DFT results

## a Ga dangling bond (backed by two As and one O) near the interface of Al2O3 on Ga-terminated GaAs(001), 0.8 Å into the GaAs from interface 1, the upper cation-terminated (001) face of GaAs against Al2O3, total charge +1, reaction: Ga-H + H on an anion → bare Ga + H2
HSE06 results
remark: one path at one site in one model; not checked against measurements
relative IS energy (reference: neutral dangling bond alone + H2 gas + hole at Ev of GaAs): -1.49 eV
transition state (TS) energy with the zero set at the non-interacting neutral dangling bond, gas-phase H2 and GaAs valence-band-edge hole: -0.72 eV
ΔE of the final state (reference: dangling bond alone at q = 0, free H2, one hole at the GaAs VBM): -0.78 eV